Calculated properties

At the DFT-r2SCAN level, Ag in hcp Ru at the symmetric tilt grain boundary with boundary plane (11-21) and rotation axis [1-100] (replacing Ru at the most compressed boundary site, coverage of one solute atom per 0.84 nm²) (remark: this method missed its lab check) shows a solute segregation energy, referenced to a substitutional site in bulk Ru (negative values favour segregation) of -0.21 eV.